When near-interfacial V_O in an amorphous Al2O3/InGa3Zn2O8 bilayer, both layers amorphous (2.4 Å from interface 1 in a-InGa3Zn2O8, coordinated by 2 Ga and 2 Zn) is calculated with HSE06 (remark: one site in one model; one charge is only metastable; the glass itself may hold the carrier; includes a wider rearrangement of the stack; not converged with the cell's size; a lower structure may be missing; this method missed its lab check; includes rebonding), the vertical charge transition level above the VBM of amorphous InGa3Zn2O8 (charge +1 → +2) is 1.29 eV, the Franck-Condon relaxation energy in charge state +2 after the vertical transition from +1 is 1.60 eV and the offset ΔQ of the potential energy minima in the configuration coordinate diagram, +2/+1 is 11.7 amu^½ Å.